First-principles data

* Ru(chd)(CO)3 adsorbed on Ru/Si-terminated CsCl-type RuSi(110), chd: 1,3-cyclohexadiene: r²SCAN+rVV10//rev-vdW-DF2 (remark: the same calculation in rev-vdW-DF2 missed its lab check on binding energies) harmonic-oscillator adsorption free energy at 10 Pa, 200 °C -0.50 eV, harmonic-oscillator adsorption free energy at 10 Pa, 300 °C -0.19 eV, harmonic-oscillator adsorption free energy at 10 Pa, 400 °C 0.11 eV